crystal	space group	system	method	result
Sc2Mn2C3	C2/m	-	r2SCAN	net magnetic moment μ 0.0 Bohr magnetons per atom
Nb2Si (1 1 1)	I4/mcm, no. 140	-	r2SCAN	WF 4.0 eV
Fe2Co2Al	I4/mmm, no. 139	-	r2SCAN	shear modulus G 116 GPa; elastic modulus (E) 287 GPa
Ti3C2 MXene	P63/mmc	-	r2SCAN	calculated electronic band gap 0.0 eV
CuPd5Se8	F-43m	(111) surface	RPBE	OOH adsorption energy (RPBE) 3.74 eV
Y3AlS6 (1 1 0)	Cmc21, no. 36	-	r2SCAN+rVV10	IP 6.0 eV
stannous sulfide (SnS)	Pmn21, no. 31	-	the RPA on parting layers (on PBEsol's orbitals, with r2SCAN+rVV10's spacing and relaxation)	E_exf (RPA) 28.5 meV/Å²
Hg8Zn3CoSe12	P1, no. 1	-	r2SCAN+rVV10	B0 58 GPa
Fr3As2Cl9	Pnma, no. 62	-	r2SCAN	calculated lowest direct bandgap 2.93 eV
Zn4Al (01-18)	R-3m, no. 166	-	r2SCAN	WF 4.2 eV
Pd5HgP	P4/mmm	(001) surface, slab: large	learned potential, on a structure that it relaxed and DFT didn't	ML-potential ΔE_ads(OH) on the ML-relaxed, not DFT-relaxed, structure 0.58 eV
NaTl3Se4	P2/c	-	r2SCAN+rVV10	shear modulus G 16 GPa; elastic modulus (E) 43 GPa